Calculated properties

| formula | symmetry | theory | remark | ΔE_mix vs. P3m1 MgCdSnS3 and P3m1 MgCdSnSe3 [meV/atom] |
|---|---|---|---|---|
| monoclinic MgCdSnSeS2 | Cm | DFT-LDA | doubtful: it includes the strain energy of another functional's geometry | 5.897 |